Computed values

1. Zn2AuSrSi [I4mm]: r2SCAN K0 78 GPa
2. NaCo2(SeO4)2(OH)·H2O [Cm]: r²SCAN+U shifted to the HSE06 gap index of refraction at 589 nm for light polarized 27° from the c-axis 1.76, index of refraction along b at a wavelength of 589 nm 1.77, 589 nm refractive index along an indicatrix axis inclined at 52° to a 1.82
3. YCeLiS4 [Imma]: r²SCAN+rVV10 main component Vzz of the EFG tensor at Y 1.41 ×10²¹ V/m², EFG asymmetry (Y) 0.61
4. Ag2MnSnS4 [I-42m]: r²SCAN shifted to the HSE06 gap RI (long-wavelength limit) 2.51, electronic dielectric constant 6.29, real part of the complex refractive index at 589 nm 2.69, zero-frequency electronic birefringence Δn(0) 0.055, birefringence at 589 nm 0.130, direct-transition absorption onset at α = 1 × 10⁴ cm⁻¹ 1.57 eV
5. Ba2PN3 [Cmcm]: r2SCAN main component Vzz of the EFG tensor at Ba 12.8 ×10²¹ V/m², EFG asymmetry (Ba) 0.91, magnitude of CQ(Ba) 73.2 MHz, highest-frequency Ba NQR line 41.3 MHz, main component Vzz of the EFG tensor at P -7.54 ×10²¹ V/m², EFG asymmetry (P) 0.37
6. monoclinic H6TeO6: r²SCAN+rVV10 electron effective mass along [101] 0.51 m0, electron effective mass along the b axis 0.64 m0, electron m* at 15° relative to [10−1] 0.70 m0
7. PtP2 [Pnnm]: r2SCAN mean Bader charge on platinum atoms -0.17 e, mean Bader charge on phosphorus atoms 0.09 e
8. C17H13N3O [P-1]: r²SCAN+rVV10 number of electrons in occupied 2p states per N atom 3.6, occupied N 2p band centre relative to the VBM -4.60 eV